DFT results

| compound | space group | method | energy required to liberate one H2 molecule at the RPA level [eV per molecule] |
|---|---|---|---|
| LaRhH3 | Pm-3m | the RPA on a reaction (on r²SCAN's orbitals) | 0.41 |